When a tetragonal Ca2MnO4(101) slab (No. 139) (O-terminated, with Ca beneath, from the bulk band edges) is calculated with r2SCAN+U, the ionization potential is 5.5 eV.